compound; space group; system; functional; remark; energy of substitution [eV]
Ge2TeSe; R3m; Bi incorporated on the Te sublattice (site 2 of 2), sublattice concentration 1/8; r²SCAN; doubtful: it includes the strain energy of another functional's geometry; 1.01